{"compound": "amorphous SiO₂ surface with an OH density of 4.1 nm⁻²", "system": "WF6 adsorbed, 10 Pa gas pressure, 1.45 nm² cell", "method": "transition-state theory on r2SCAN+rVV10", "remark": "not checked against measurements; one patch of a glass that a learned potential made; the slab has a lower form", "log10 of the equilibrium fractional coverage by the intact molecule at 250 °C, ignoring reactions": -7.1}